DFT results

- *CH₃CHCH → *CH₃CCH + *H over Ru(0001): r²SCAN+rVV10//rev-vdW-DF2 (remark: the same calculation in rev-vdW-DF2 missed its lab check) intrinsic activation energy of the surface step, from the adsorbed reactant 0.41 eV
- *SiF₃ → *SiF₂ + *F over Mo(110): rev-vdW-DF2 (remark: this method missed its lab check) intrinsic activation energy of the surface step, from the adsorbed reactant 0.57 eV
- the reaction IrO(cod)* → Ir(cod)* + O* on Ir(111), cod: 1,5-cyclooctadiene: optB88-vdW//rev-vdW-DF2 (remark: the same calculation in rev-vdW-DF2 missed its lab check) intrinsic activation energy of the surface step, from the adsorbed reactant 0.07 eV
- CHCHCH* → CHCCH* + H* on the Si-terminated (10-11) surface of hexagonal MoSi₂: optB88-vdW//rev-vdW-DF2 (remark: the same calculation in rev-vdW-DF2 missed its lab check) intrinsic activation energy of the surface step, from the adsorbed reactant 1.41 eV
- the reaction Ru(CH3C(O)CC(CH3)O)(acac)* → Ru(acac)* + CH3C(O)CC(CH3)O* on Al-terminated RuAl(100), acac: acetylacetonate: r²SCAN+rVV10//rev-vdW-DF2 (remark: the same calculation in rev-vdW-DF2 missed its lab check; the barrier may be far too high, as the path may not begin at the reactant's lowest pose) intrinsic activation energy of the surface step, from the adsorbed reactant 2.68 eV
- loss of the last ligand from Al(N(CH₃)₃)* to form Al* and N(CH₃)₃* on Rh(111): r²SCAN+rVV10//rev-vdW-DF2 (remark: the same calculation in rev-vdW-DF2 missed its lab check; the slab's lower magnetic state isn't used) intrinsic activation energy of the surface step, from the adsorbed reactant 1.25 eV
- reaction Al(C2H5)2(Cp)* → Al(C2H5)(Cp)* + C2H5* on Al-terminated Al3Ti(110): r²SCAN+rVV10//rev-vdW-DF2 (remark: the same calculation in rev-vdW-DF2 missed its lab check; the barrier may be far too high, as the path may not begin at the reactant's lowest pose; the saddle is mainly another motion than the bond's breaking) intrinsic activation energy of the surface step, from the adsorbed reactant 0.66 eV, energy of the activated complex relative to the reactant in the gas phase -0.47 eV
- dissociation of adsorbed CH₃F into CH₃* and F* on Si-terminated C54 TiSi₂(111): r²SCAN+rVV10//rev-vdW-DF2 (remark: the same calculation in rev-vdW-DF2 missed its lab check) intrinsic activation energy of the surface step, from the adsorbed reactant 0.91 eV, energy of the activated complex relative to the reactant in the gas phase 0.70 eV